Computed values

Mn2IrCo2PdGa2 [P-4m2, #115], pressurized to 8 GPa / DFT (r2SCAN) / lattice constant a: 4.151 Å / lattice constant c: 5.830 Å / density: 11.01 g/cm³ / mean distance to the nearest neighbour: 2.531 Å / shortest distance from Ga to its first shell of neighbours: 2.535 Å / longest distance from Ga to its first shell of neighbours: 2.537 Å